When Ruddlesden-Popper Sr2HfO4 in I4/mmm, no. 139 is calculated with PBE, the volume per atom is 15.6 Å³ per atom.
We ran r2SCAN+U on monoclinic Cs2FeO(PO4) in Cc, no. 9 and found that its largest atom-resolved magnetic moment is 3.68 Bohr magnetons, its μ0M is 0.00 T and its lowest energy among non-FM spin configurations, referenced to FM is -208 meV per magnetic atom.